rhombohedral YZrN₂ (space group #166), point defect Hf_Zr, 1 out of 7 | r²SCAN | a: 3.321 Å | lattice parameter c: 16.47 Å | average distance from the dopant site to its 6 nearest neighbors: 2.270 Å | change in average atomic volume: -0.291 %
trigonal CdZn₂Se₃(112̄0) surface (space group #156), slab thickness = 4.1 Å | r²SCAN | mean NN distance: 2.411 Å | film thickness (nucleus to nucleus): 2.773 Å | minimum atomic pair distance r_min: 2.369 Å
triclinic W₄O₆I₅Br₃ (space group #1) | LDA (remark: doubtful: it includes the strain energy of another functional's geometry) | alloy formation enthalpy from the C2/m parent compounds W₂O₃I₄ and W₂O₃Br₄: -0.753 meV/atom
trigonal Cu₃In₂(0001) surface (space group #164), slab thickness = 5.4 Å | vdW-DF3-opt1 | work function: 4.37 eV